Calculated properties

orthorhombic BaCa2Au4 in Immm, #71 by r²SCAN => ΔEf -0.84 eV per atom
monoclinic MnZrS3 in P2_1/m, #11 by r²SCAN => ΔEf -1.46 eV per atom
rhombohedral Sc4MgRh2Zn in R-3m, #166 by r²SCAN => ΔEf -0.59 eV per atom
CuCrTaS4 in Imma by r²SCAN => ΔEf -0.96 eV per atom
orthorhombic YCo2Al5 in Immm, #71 by r²SCAN => ΔEf -0.44 eV per atom
triclinic KPuSiSe4 in P-1, #2 by r2SCAN+rVV10 => ΔEf -1.32 eV per atom
monoclinic KLu5Se8 in C2/m, #12 by r2SCAN+rVV10 => ΔEf -2.04 eV per atom
triclinic (C6H8N2)(C6Br2F4) in P-1, #2 by r2SCAN+rVV10 => ΔEf -0.28 eV per atom